## VRu3Si [Cmcm]
r2SCAN meta-GGA results
absorption cross section per unit volume of a small sphere in water from 400 to 700 nm: 7.1 μm²/μm³
absorption cross section per unit volume of a small sphere in water from 700 to 1350 nm: 2.5 μm²/μm³